Computed values

PbTa<sub>2</sub>O<sub>6</sub> (lead metatantalate) [Pnma] (+1.6% [001] uniaxial strain, lateral dimensions fixed) was studied in PET-OMAD-S (machine-learned potential), where its energy relative to the unstrained cell equals 2.185 meV/atom and its uniaxial stress, positive in tension equals 3.222 GPa. 3C-carborundum [F-43m] ((001) biaxial strain, ε = -2%) was studied in PBE+D3, where its energy relative to the unstrained cell equals 11.90 meV/atom and its mean in-plane stress, positive in tension equals -9.269 GPa. Within PET-OMat-S+D3(BJ) (machine-learned potential), β-GaS [P63/mmc] (-0.8% biaxial strain in the (0001) plane) is found to have an energy relative to the unstrained cell of 1.165 meV/atom and a mean in-plane stress, positive in tension of -1.109 GPa. HfTiZr<sub>2</sub>O<sub>8</sub> [I-42m] ((110) biaxial strain, ε = -1.5%) was studied in GGA-PBE, where its energy relative to the unstrained cell equals 2.474 meV/atom and its mean in-plane stress, positive in tension equals -2.333 GPa. Within PET-MAD-S 1.6 (machine-learned potential), La<sub>2</sub>Ag<sub>3</sub>Pd<sub>3</sub>Al<sub>4</sub> [Amm2] ((100) biaxial strain, ε = -1.6%) is found to have an energy relative to the unstrained cell of 4.999 meV/atom and a mean in-plane stress, positive in tension of -2.651 GPa. Within GFN1-xTB (tight binding), GeSi<sub>4</sub>C<sub>7</sub> [P-6] ([11-20], [1-100] shear strain component = +0.75%) is found to have an energy relative to the unstrained cell of 0.312 meV/atom and a shear stress of 0.900 GPa. MnFe<sub>2</sub>Ge [R-3m] (+3% biaxial strain parallel to (0001), zero out-of-plane strain) was studied in SevenNet-0 (machine-learned potential), where its energy relative to the unstrained cell equals 28.17 meV/atom and its mean in-plane stress, positive in tension equals 11.71 GPa. cubic perovskite potassium zinc trifluoride [Pm-3m] (under uniaxial strain of -1.6% in the [001] direction) was studied in GGA-PBE, where its energy relative to the unstrained cell equals 1.019 meV/atom and its uniaxial stress, positive in tension equals -1.526 GPa. TiNiSi [F-43m] (under uniaxial strain of -0.8% in the [111] direction) was studied in PET-MAD-S 1.6 (machine-learned potential), where its energy relative to the unstrained cell equals 0.849 meV/atom and its uniaxial stress, positive in tension equals -2.325 GPa. Zr<sub>2</sub>Nb<sub>6</sub>C<sub>3</sub>N<sub>5</sub> [P3m1] ((0001) biaxial strain, ε = +1.5%) was studied in PET-MAD-S 1.6 (machine-learned potential), where its energy relative to the unstrained cell equals 6.551 meV/atom and its mean in-plane stress, positive in tension equals 5.891 GPa. Within GGA-PBEsol, ordered Sn<sub>0.25</sub>Ge<sub>0.125</sub>Si<sub>0.625</sub> [Cm] (under uniaxial strain of +2.4% in the [001] direction) is found to have an energy relative to the unstrained cell of 3.677 meV/atom and a uniaxial stress, positive in tension of 2.172 GPa. Within DFT-LDA, orthorhombic germanium(II) selenide (under uniaxial strain of -4.5% in the [001] direction) (remark: doubtful) is found to have an energy relative to the unstrained cell of 3.549 meV/atom. Within rev-vdW-DF2, PdSeS [P2<sub>1</sub>/c] ((001) biaxial strain, ε = +1%) is found to have an energy relative to the unstrained cell of 1.308 meV/atom and a mean in-plane stress, positive in tension of 1.126 GPa. Ba<sub>2</sub>TiSnO<sub>6</sub> [P4/mmm] ((100) biaxial strain, ε = -2.4%) was studied in PET-OMat-S (machine-learned potential), where its energy relative to the unstrained cell equals 15.78 meV/atom and its mean in-plane stress, positive in tension equals -7.931 GPa. BiPd [Cmc2<sub>1</sub>] (+1% biaxial strain parallel to (001), zero out-of-plane strain) was studied in GGA-PBE (remark: doubtful), where its energy relative to the unstrained cell equals 2.463 meV/atom. Within DFT-LDA, GeSc<sub>2</sub>TiO<sub>6</sub> [R3] ((0001) biaxial strain, ε = -1%) is found to have an energy relative to the unstrained cell of 1.968 meV/atom and a mean in-plane stress, positive in tension of -2.640 GPa. Hf2SnSiO8 [I-4m2] (-1% biaxial strain in the (001) plane) was studied in r²SCAN, where its energy relative to the unstrained cell equals 3.140 meV/atom and its mean in-plane stress, positive in tension equals -3.972 GPa. Within PET-MAD-S 1.6 (machine-learned potential), Ir<sub>2</sub>ZnSi<sub>2</sub> [P-3m1] ((0001) biaxial strain, ε = +1.5%) is found to have an energy relative to the unstrained cell of 4.514 meV/atom and a mean in-plane stress, positive in tension of 3.221 GPa. Co<sub>4</sub>NiSi<sub>10</sub> [R-3m] ((0001) biaxial strain, ε = +1%) was studied in SevenNet-0 (machine-learned potential), where its energy relative to the unstrained cell equals 1.240 meV/atom and its mean in-plane stress, positive in tension equals 1.574 GPa. Within MEAM (force field), dhcp palladium ((0001) biaxial strain, ε = +1%) is found to have an energy relative to the unstrained cell of 2.587 meV/atom and a mean in-plane stress, positive in tension of 2.720 GPa. Within PET-OMat-S (machine-learned potential), SnWO<sub>5</sub> [Pm] (+1% biaxial strain parallel to (001), zero out-of-plane strain) is found to have an energy relative to the unstrained cell of 3.700 meV/atom and a mean in-plane stress, positive in tension of 4.080 GPa. Within RPBE, an isolated sheet of HfSeTe (biaxially strained in plane by +0.75%) is found to have an energy relative to the unstrained cell of 0.647 meV/atom and a mean in-plane stress, positive in tension of 0.436 N/m. Within PET-OMat-S (machine-learned potential), Ag2 Ga1 Tb1 [Fm-3m, cubic] (-2.4% uniaxial strain along [001]) is found to have an energy relative to the unstrained cell of 0.560 meV/atom and a uniaxial stress, positive in tension of -0.398 GPa. InCuGa2O4 [P-6m2] (+0.8% biaxial strain in the (10-10) plane) was studied in GGA-PBEsol, where its energy relative to the unstrained cell equals 1.503 meV/atom and its mean in-plane stress, positive in tension equals 2.775 GPa.